r2SCAN+rVV10 run on RbLa2Cl8 (Cmmm) finished: nearest-neighbour spacing d(Cl–Cl) = 2.63 Å, nearest-neighbour La–Cl distance = 2.78 Å, nearest-neighbour Rb–Cl distance = 3.47 Å
r2SCAN+rVV10 run on TcCl2F2 (Immm) finished: electron effective mass along the a axis = 3.9 m_0, electron effective mass along [010] = 17 m_0
HSE06 run on cerussite (PbCO3) finished: calculated energy band gap = 4.63 eV; vs lab value: band gap = 4.4 eV
r²SCAN run on Sm3Co4Ge13 (Pm-3n) finished: D(EF) = 0.29 per eV per atom
r²SCAN run on Hf2ON2 (P1) finished: Hf 5d electron count per atom (filled states) = 1.9, normalized first moment of the occupied Hf 5d projected density of states about the VBM = -3.37 eV, O 2p electron count per atom (filled states) = 5.0, normalized first moment of the occupied O 2p projected density of states about the VBM = -4.16 eV, N 2p electron count per atom (filled states) = 4.2, normalized first moment of the occupied N 2p projected density of states about the VBM = -2.21 eV
r2SCAN+U shifted to the HSE06 gap run on Li4AlCr3O8 (P2/m) finished: long-wavelength refractive index = 1.94, high-frequency dielectric constant = 3.75, 589 nm refractive index = 1.97, zero-frequency electronic birefringence Δn(0) = 0.125, birefringence at 589 nm = 0.137, Abbe number (νd) = 40
r²SCAN run on Zr2Mn3Ge (C2/m) finished: D(EF) = 0.74 per eV per atom
r²SCAN run on NaClF4 (I-4m2) finished: r2SCAN band gap before spin-orbit correction = 4.08 eV
r2SCAN+U+rVV10 run on K3VBr6 (R-3c) finished: ΔHf = -1.62 eV atom⁻¹
r²SCAN run on ScPd8Sb2 (Immm) finished: density of states at the Fermi level with spin-orbit coupling = 0.33 per eV per atom
r²SCAN run on CdHfTeO6 (P-31c) finished: in-plane (ab) electron effective mass = 0.36 m_0, electron effective mass along c = 0.50 m_0
r²SCAN run on In2Rh2O7 (Fd-3m) finished: calculated band gap in the semiconducting spin channel = 2.85 eV
r²SCAN run on K3MnN3 (C2/m) finished: energy above the ground-state hull = 0.0 meV per atom, E_coh per atom = 3.19 eV atom⁻¹, ρ = 2.88 g/cc
r2SCAN+rVV10 shifted to the HSE06 gap run on Rb5AgO2(CO3) (Pmm2) finished: long-wavelength refractive index = 1.65, high-frequency dielectric constant = 2.72, 589 nm refractive index = 1.70, zero-frequency electronic birefringence Δn(0) = 0.119, birefringence at 589 nm = 0.144, direct absorption onset at α = 1 μm⁻¹ = 3.14 eV
r²SCAN run on SrAgO2 (P4/mmm) finished: ΔHf = -1.66 eV atom⁻¹
r²SCAN run on Ti8Ga4CN3 (P-3m1) finished: mean Bader effective charge QB of Ti = 1.47 e, mean Bader effective charge QB of Ga = -1.00 e, mean Bader effective charge QB of C = -2.05 e, mean Bader effective charge QB of N = -1.91 e